| Crystal | Symmetry | Theory | Remark | Enthalpy of formation [eV/atom] |
|---|---|---|---|---|
| barium magnesium fluoride (BaMgF4) | Cmc2_1 | vdW-DF3-opt2 | doubtful: it includes the strain energy of another functional's geometry | -3.9 |